Simulation summary

compound	space group	case	experiment	theory	remark	result
Hf1 O4 Si1	P6₃mc, no. 186	(10-10) facet, 5.1 Å film	-	DFT (r2SCAN)	-	calculated smallest direct gap 5.234 eV
N5 Nb3 Ta2	P-6m2, no. 187	neutral vacancy on the Ta sublattice, 40-atom cell, from the pure elements	-	PET-MAD-S 1.6 (machine-learned potential)	-	defect formation energy 3.00 eV
Ag	-	(111) facet, 12.0 Å film	Ag (Fm-3m): mean surface energy = 1.1 J/m² (solid-vapour, at the melting point)	DFT-PBEsol	doubtful: it includes the strain energy of another functional's geometry	surface energy 1.04 J/m2
Cd2 P2 Sr1	-	(0001)-oriented slab, about 15 Å thick (on the ordered crystal's own axes), with Zn for the outermost Cd	-	DFT-PBE	-	calculated smallest direct gap 0.480 eV
As1 Nb1 P1 Ta1	Imm2, no. 44	(100) facet, 10.1 Å film	-	DFT (r2SCAN)	-	surface energy 2.52 J/m2
Fe2 Mn1	P-3m1, no. 164	-	-	RPBE	not the ground state; doubtful	density of states within about 0.4 eV of the Fermi level 1.425 states/eV per atom; spin polarisation near the Fermi level -6.74 %; largest spin moment on one atom 0.934 μB
dolomite-type BaB₂TiO₆	-	neutral vacancy on the B sublattice, 30-atom cell, from the pure elements	-	DFT-PBEsol	-	defect formation energy 10.28 eV
CoPtGeSi	P21	-	-	PET-OMat-S (machine-learned potential)	-	energy of formation -0.30 eV/atom
MgZn	-	(100) film, about 8 Å thick ({11-20} on the underlying hexagonal axes), with In for the outermost Mg	-	AM05	-	work function 3.84 eV
C2 Ti1 Zr1	Pmmn, no. 59	(010) facet, 6.8 Å film	-	DFT-PBE	-	mean distance to the nearest neighbour 2.199 Å; distance between the film's outermost nuclei 4.581 Å; shortest distance between two atoms 2.104 Å
C2 Si1 Ti1	P3m1, no. 156	-	-	hybrid DFT (HSE06)	-	calculated band gap 1.86 eV
tetragonal SrHfO₃	-	(100) facet, 8.6 Å film	-	DFT-PBE	doubtful: it includes the strain energy of another functional's geometry	surface energy 1.31 J/m2
Al3 B1 P4	P-43m, no. 215	-	-	DFT-PBEsol	-	shear modulus (Hill average) 58.17 GPa; Young's modulus (Hill average) 146.2 GPa; energy of mixing from BP and AlP in the F-43m structure 159.3 meV/atom; Poisson's ratio (Hill average) 0.256; Vickers hardness (empirical estimate) 8.784 GPa; longitudinal speed of sound in a polycrystal 8.445 km/s
Ni1 Ru3	P-6m2, no. 187	neutral Ru on the Ni site, under +1% of biaxial strain in the (0001) plane, 36-atom cell	-	DFT-PBE	-	mean outward shift of the defect site's first shell of neighbours 0.008 Å; largest shift of a host atom 0.018 Å
Sb1 Se4 V1	P-6m2, no. 187	-	-	PBE+D3(BJ)	-	lattice constant a 3.467 Å; lattice constant c 12.82 Å
Ir1 Mo1 O5	Amm2, no. 38	(010) facet, 7.9 Å film	-	DFT-PBE	-	surface energy 0.54 J/m2
PbCl2-type ThS₂	Pnma, no. 62	(001) facet, 12.8 Å film	-	PBE0	-	calculated band gap 3.09 eV
Cu2 Nb1 Ti1	P2/m, no. 10	(100) facet, 9.6 Å film	-	SevenNet-l3i5 (machine-learned potential)	-	surface energy 1.89 J/m2
AlIn2GaSe4	-	sheet	-	hybrid DFT (HSE06)	doubtful: it includes the strain energy of another functional's geometry	energy of mixing from In3GaSe4 and Al3GaSe4 as such sheets -4.367 meV/atom
Ir1 Pt1 Si2	-	(100)-oriented slab, about 7 Å thick (on the ordered crystal's own axes), with Ru for the outermost Ir	-	DFT (LDA)	-	mean distance to the nearest neighbour 2.331 Å; height between the outermost atoms 5.157 Å; distance from a replaced site to the nearest atom of the rest of the film 2.281 Å
Mo2 Ti1	Fmmm, no. 69	-	-	EAM (force field)	-	volume 16.2 Å³/atom
Pt1 Ru3	P-6m2, no. 187	under -1% of biaxial strain in the (0001) plane	-	DFT (LDA)	-	density of states within about 0.4 eV of the Fermi level 0.994 states/eV per atom
Ge1 Si7	Pm, no. 6	-	-	DFT (LDA)	-	calculated widest gap near the Fermi level 0.224 eV; calculated gap between filled and empty levels 0.224 eV
GeSc2SeTe3	Imm2	(100) surface, 14.5 Å film	-	optB86b-vdW	doubtful: it includes the strain energy of another functional's geometry	surface energy 0.32 J/m2